When the Ta₂VW₃ (110) surface (space group P4/mmm) (film 8.9 angstroms in thickness) is calculated with HSE06 hybrid DFT (remark: doubtful: it includes the strain energy of another functional's geometry), the surface energy is 3.15 J/m2.
When Mg₃YZn₃ (space group P6₃/m) is calculated with PET-OMat-S (machine-learned potential) (remark: without LO-TO splitting), the top optical phonon is 247 cm-1.
We ran r2SCAN meta-GGA on the BeCN₂ (110) surface (space group I4̄2d) (film 8.1 angstroms in thickness) and found that its surface energy is 0.32 J/m2.
When a neutral bismuth-site vacancy in ScBiO₃ (space group R3̄) (30-atom supercell) is calculated with LAK (remark: doubtful), the net spin moment of the cell is 1 μB.
When a neutral titanium-site vacancy (next to 8 Ti and 6 W) in TiW (space group Pmmn) (32-atom simulation cell, Ti-rich chemical potentials) is calculated with PET-MAD-S 1.6 (machine-learned potential), the defect formation energy is 2.75 eV.
When La₃Bi₂Te (space group P3̄m1) is calculated with HSE06 hybrid DFT, the density of states within about 0.2 eV of the Fermi level is 0.330 states/eV per atom.
When the (010) surface of CdGa4Bi4S (space group R3m) (4.4 Å film) is calculated with DFT (PBEsol), the electron affinity is 3.70 eV.
When the (11-20) surface of HgZn2Se2Te (space group P3m1) (6.3 Å film) is calculated with r2SCAN meta-GGA, the ionization energy is 5.68 eV.
When the (001) surface of K2TeBr4I2 (space group C2/m) (6.4 Å film) is calculated with HSE06 hybrid DFT, the mean distance to the nearest neighbour is 2.902 Å, the distance between the film's outermost nuclei is 4.253 Å and the shortest distance between two atoms is 2.713 Å.
We ran HSE06+D3(BJ) on a neutral lithium interstitial defect in BiSBr (bismuth sulfobromide) (space group P2₁/m) (relative to the pure elements, supercell of 24 atoms) (remark: doubtful: it includes the strain energy of another functional's geometry) and found that its defect formation energy is -1.23 eV.
When PtPdTe₃Se (space group P3m1) is calculated with rVV10, the volume is 25.0 Å³/atom.
We ran r2SCAN meta-GGA on Pt₅Ag₃ (space group Amm2) and found that its energy of formation is -0.04 eV/atom.
We ran HISS on neutral gallium on the hafnium site (site 2 of 2) in Hf₄CuGaC₂ (space group P6̄m2) (32-atom supercell) and found that its density of states within about 0.4 eV of the Fermi level is 0.342 states/eV per atom.
When the (101̄0) facet of MgO (magnesium oxide) (space group P6₃mc) (film 11.3 angstroms in thickness) is calculated with HSE03, the ionization energy is 5.78 eV. When MgO (Fm-3m) is measured, the ionisation energy is 9.1 eV (UPS).
When the CoPtF₆ (101̄0) surface (space group R3̄) (film 5.8 angstroms in thickness) is calculated with HISS (remark: doubtful), the ionization energy is 9.55 eV.
When the Zr₂MoN₃ (100) surface (space group C2/m) (film 11.4 angstroms in thickness) is calculated with BEEF-vdW, the work function is 3.97 eV.